Crystal; Space group; System; Theory; Remark; net spin moment [μB per atom]
BaMn6CoO12; R-3; -; PBE+U; -; 1.25
Fe6CoMnNi2; P4mm; -; DFT (PBEsol); doubtful; 1.38
Re3Mn3In2C2; No. 115; -; WC; not the ground state; 0.63
Ce3Ga; No. 221; same cell size and shape as Ce3Al; DFT (LDA); -; 0.00